Simulation summary

## UVMoO6 in Cm
DFT (PBEsol) results
mean distance from V to its 6 nearest neighbours: 1.968 Å
mean distance from Mo to its 6 nearest neighbours: 1.996 Å